Calculated properties

MoMgB3 (Cmcm)
functional: DFT-r2SCAN
formation enthalpy: -0.28 eV per atom